HISS + transition-state theory with r2SCAN prefactors gives interstitial hydrogen in amorphous indium–gallium–tin–zinc oxide, In:Ga:Sn:Zn = 2:1:1:2 (145-atom supercell, sample 6) (remark: a learned potential made the glass; the activation energy is too high, to judge by measurements on In-Ga-Zn oxides) an activation energy of the defect's diffusivity (charge +1, 100 to 400 °C) of 1.69 eV and a log10 of the diffusivity's Arrhenius prefactor in cm²/s (charge +1, 100 to 400 °C) of -0.4.

r2SCAN + transition-state theory gives a-In-Ga-Zn-O (In:Ga:Zn = 2:2:1) containing an H_i defect (168-atom supercell, sample 6) (remark: a learned potential made the glass; the activation energy is too high, to judge by measurements; corrected for the glass's own relaxation) an activation energy of the defect's diffusivity (charge +1, 100 to 400 °C) of 1.06 eV and a log10 of the diffusivity's Arrhenius prefactor in cm²/s (charge +1, 100 to 400 °C) of -2.2.

r2SCAN + transition-state theory gives a-In-Sn-Zn-O (In:Sn:Zn = 1:1:1) containing an H_i defect (150-atom supercell, sample 3) (remark: a learned potential made the glass; the activation energy is too high, to judge by measurements on In-Ga-Zn oxides) an activation energy of the defect's diffusivity (charge +1, 100 to 400 °C) of 0.94 eV and a log10 of the diffusivity's Arrhenius prefactor in cm²/s (charge +1, 100 to 400 °C) of -3.2.

r2SCAN + transition-state theory gives interstitial H in amorphous In-Ga-Zn oxide (In:Ga:Zn = 10:1:1) (177-atom sample no. 5) (remark: a learned potential made the glass; the activation energy is too high, to judge by measurements) an activation energy of the defect's diffusivity (charge +1, 100 to 400 °C) of 1.09 eV and a log10 of the diffusivity's Arrhenius prefactor in cm²/s (charge +1, 100 to 400 °C) of -1.5.

HISS + transition-state theory with r2SCAN prefactors gives interstitial H in amorphous In-Hf-Zn oxide (In:Hf:Zn = 3:1:2) (145-atom sample no. 6) (remark: a learned potential made the glass; the activation energy is too high, to judge by measurements on In-Ga-Zn oxides; corrected for the glass's own relaxation) an activation energy of the defect's diffusivity (charge +1, 100 to 400 °C) of 1.72 eV and a log10 of the diffusivity's Arrhenius prefactor in cm²/s (charge +1, 100 to 400 °C) of -1.0.

HSE06 + transition-state theory with r2SCAN prefactors predicts that interstitial H in amorphous In-Sn-Zn oxide (In:Sn:Zn = 3:1:2) (mean over samples) (remark: a learned potential made the glass; the activation energy is too high, to judge by measurements on In-Ga-Zn oxides) has an activation energy of the defect's diffusivity (charge +1, 100 to 400 °C) of 1.08 eV.

HISS + transition-state theory with r2SCAN prefactors predicts that H interstitial in amorphous SnO2 (156-atom supercell, sample 3) (remark: a learned potential made the glass; the activation energy is too high, to judge by measurements on In-Ga-Zn oxides) has an activation energy of the defect's diffusivity (charge +1, 100 to 400 °C) of 1.18 eV and a log10 of the diffusivity's Arrhenius prefactor in cm²/s (charge +1, 100 to 400 °C) of -2.7.

HSE06 + transition-state theory with r2SCAN prefactors gives a-In-Al-Zn-O (In:Al:Zn = 3:1:2) containing an H_i defect (154-atom supercell, sample 6) (remark: a learned potential made the glass; the activation energy is too high, to judge by measurements on In-Ga-Zn oxides) an activation energy of the defect's diffusivity (charge +1, 100 to 400 °C) of 1.00 eV and a log10 of the diffusivity's Arrhenius prefactor in cm²/s (charge +1, 100 to 400 °C) of -1.9.

r2SCAN + transition-state theory predicts that a-In-W-Zn-O (In:W:Zn = 3:1:2) containing an H_i defect (155-atom supercell, sample 6) (remark: a learned potential made the glass; the activation energy is too high, to judge by measurements on In-Ga-Zn oxides) has an activation energy of the defect's diffusivity (charge +1, 100 to 400 °C) of 1.21 eV and a log10 of the diffusivity's Arrhenius prefactor in cm²/s (charge +1, 100 to 400 °C) of -1.5.

DD-PBE0 + transition-state theory with r2SCAN prefactors predicts that an O vacancy in amorphous InGaZnO4 of low density (4.75 g/cm³) (168-atom sample no. 8) (remark: a learned potential made the glass; not checked against measurements; corrected for the glass's own relaxation; a lower path may be missing) has an activation energy of the defect's diffusivity (charge +2, 100 to 400 °C) of 1.44 eV and a log10 of the diffusivity's Arrhenius prefactor in cm²/s (charge +2, 100 to 400 °C) of -2.7.

HSE06 + transition-state theory with r2SCAN prefactors gives interstitial H in amorphous Sn-Zn oxide (Sn:Zn = 1:2) (mean over samples) (remark: a learned potential made the glass; the activation energy is too high, to judge by measurements on In-Ga-Zn oxides) an activation energy of the defect's diffusivity (charge +1, 100 to 400 °C) of 1.12 eV.

HISS + transition-state theory with r2SCAN prefactors predicts that H_i defect in amorphous In-Si oxide, cation ratio In:Si = 5:1 (155-atom supercell, sample 3) (remark: a learned potential made the glass; the activation energy is too high, to judge by measurements on In-Ga-Zn oxides) has an activation energy of the defect's diffusivity (charge +1, 100 to 400 °C) of 1.50 eV and a log10 of the diffusivity's Arrhenius prefactor in cm²/s (charge +1, 100 to 400 °C) of -1.4.

HSE06 (relaxed in HSE06) + transition-state theory with r2SCAN prefactors predicts that a-In-Ga-Zn-O (In:Ga:Zn = 1:3:2) containing an H_i defect (168-atom supercell, sample 3) (remark: a learned potential made the glass; the activation energy is too high, to judge by measurements) has an activation energy of the defect's diffusivity (charge +1, 100 to 400 °C) of 1.55 eV and a log10 of the diffusivity's Arrhenius prefactor in cm²/s (charge +1, 100 to 400 °C) of -2.3.

HSE06 (relaxed in HSE06) + transition-state theory with r2SCAN prefactors predicts that H_i defect in amorphous In-Sn oxide, cation ratio In:Sn = 5:1 (155-atom supercell, sample 1) (remark: a learned potential made the glass; the activation energy is too high, to judge by measurements on In-Ga-Zn oxides) has an activation energy of the defect's diffusivity (charge +1, 100 to 400 °C) of 1.27 eV and a log10 of the diffusivity's Arrhenius prefactor in cm²/s (charge +1, 100 to 400 °C) of -2.2.

HISS + transition-state theory with r2SCAN prefactors gives an O vacancy in amorphous In2O3 (180-atom sample no. 1) (remark: a learned potential made the glass; not checked against measurements; corrected for the glass's own relaxation; a lower path may be missing) an activation energy of the defect's diffusivity (charge +2, 100 to 400 °C) of 1.14 eV and a log10 of the diffusivity's Arrhenius prefactor in cm²/s (charge +2, 100 to 400 °C) of -0.8.

HSE06 (relaxed in HSE06) + transition-state theory with r2SCAN prefactors predicts that interstitial H in amorphous In-Ga-Zn oxide (In:Ga:Zn = 5:1:6) (162-atom sample no. 6) (remark: a learned potential made the glass; the activation energy is too high, to judge by measurements) has an activation energy of the defect's diffusivity (charge +1, 100 to 400 °C) of 0.87 eV and a log10 of the diffusivity's Arrhenius prefactor in cm²/s (charge +1, 100 to 400 °C) of -2.1.

HISS + transition-state theory with r2SCAN prefactors predicts that oxygen vacancy (V_O) in amorphous gallium zinc oxide with Ga:Zn = 5:1 (174-atom supercell, sample 4) (remark: a learned potential made the glass; not checked against measurements; corrected for the glass's own relaxation) has an activation energy of the defect's diffusivity (charge +2, 100 to 400 °C) of 1.95 eV and a log10 of the diffusivity's Arrhenius prefactor in cm²/s (charge +2, 100 to 400 °C) of -0.8.